DFT results

Calculations on a dicobalt boride (110) (I4/mcm)/praseodymium bromide (11-20) (P6_3/m) stack with r2SCAN+rVV10 yield a shortest interatomic distance across the interface of 2.44 Å and a dipole-induced potential shift at the interface of 0.39 eV.